Computed values

## gas-phase reaction Hf(MeCp)2(CH3)2 + Si(OH)(NH2)3 → Hf(OSi(NH2)3)(MeCp)(CH3)2 + MeCpH, second reactant: a molecular model of a silanol on nitride; surface modeled: silicon nitride; MeCpH: 1-methylcyclopentadiene
ωB97X-D3(BJ) results
remark: the new group bends back onto the metal, which a surface may not allow
ΔS_rxn at 298 K and 1 bar: 10.1 J/(mol K)
ZPE contribution to the enthalpy of reaction: -2.1 kJ mol⁻¹

## gas-phase abstraction Rh(EtCp)(chd) + Br → Rh(cyclo[CH2CHCHCHCHCH])(EtCp) + HBr, chd: 1,3-cyclohexadiene
ωB97X-D3(BJ) results
ΔS_rxn at 298 K and 1 bar: 35.5 J/(mol K)
ZPE contribution to the enthalpy of reaction: -19.2 kJ mol⁻¹

## ligand redistribution SiH3N(CH3)2(g) + SiF4(g) → SiH2FN(CH3)2(g) + SiHF3(g)
ωB97X-D3(BJ) results
ΔS_rxn at 298 K and 1 bar: 9.1 J/(mol K)
ZPE contribution to the enthalpy of reaction: 3.3 kJ mol⁻¹

## the gas-phase abstraction B(CH3)3 + Cl → B(CH2)(CH3)2 + HCl
ωB97X-D3(BJ) results
ΔS_rxn at 298 K and 1 bar: 29.6 J/(mol K)
ZPE contribution to the enthalpy of reaction: -14.3 kJ mol⁻¹

## gas-phase protolysis Si(CH3)(N(CH3)2)(NH2)2 + NH3 → Si(N(CH3)2)(NH2)3 + CH4
ωB97X-D3(BJ) results
ΔS_rxn at 298 K and 1 bar: -19.8 J/(mol K)
ZPE contribution to the enthalpy of reaction: 1.3 kJ mol⁻¹

## the gas-phase protolysis Ta(CH3)3Cl2 + HCl → Ta(CH3)2Cl3 + CH4
ωB97X-D3(BJ) results
ΔS_rxn at 298 K and 1 bar: -6.7 J/(mol K)
ZPE contribution to the enthalpy of reaction: 12.1 kJ mol⁻¹

## oxidative addition reaction NiCl2 + CH4 → NiH(CH3)Cl2 in the gas phase
ωB97X-D3(BJ) (ωB97X-V for some structures) results
remark: a species has a lower, rearranged form
ΔS_rxn at 298 K and 1 bar: -122.3 J/(mol K)
ZPE contribution to the enthalpy of reaction: -2.3 kJ mol⁻¹

## the gas-phase oxidative addition Rh(CH2CHCH2)(CO)2 + PH3 → RhH(CH2CHCH2)(PH2)(CO)2
ωB97X-D3(BJ) results
remark: a species has a lower, rearranged form
ΔS_rxn at 298 K and 1 bar: -151.1 J/(mol K)
ZPE contribution to the enthalpy of reaction: 9.3 kJ mol⁻¹

## gas-phase ligand exchange Ta(N(CH3)2)5 + AlH(CH3)2 → TaH(N(CH3)2)4 + Al(N(CH3)2)(CH3)2
ωB97X-D3(BJ) results
ΔS_rxn at 298 K and 1 bar: 19.5 J/(mol K)
ZPE contribution to the enthalpy of reaction: 3.1 kJ mol⁻¹

## the gas-phase abstraction Al(C2H5)3 + Cl → Al(C2H4)(C2H5)2 + HCl
ωB97X-D3(BJ) results
ΔS_rxn at 298 K and 1 bar: 16.6 J/(mol K)
ZPE contribution to the enthalpy of reaction: -14.0 kJ mol⁻¹

## the gas-phase protolysis BBr3 + (CH3)2NNH2 → BBr2NHN(CH3)2 + HBr
ωB97X-D3(BJ) results
ΔS_rxn at 298 K and 1 bar: -21.9 J/(mol K)
ZPE contribution to the enthalpy of reaction: -9.4 kJ mol⁻¹

## ligand redistribution RuCl4(g) + Al(C2H5)3(g) → Ru(C2H5)Cl3(g) + Al(C2H5)2Cl(g)
ωB97X-D3(BJ) results
remark: a ground state's spin is unsure
ΔS_rxn at 298 K and 1 bar: 14.6 J/(mol K)
ZPE contribution to the enthalpy of reaction: 3.4 kJ mol⁻¹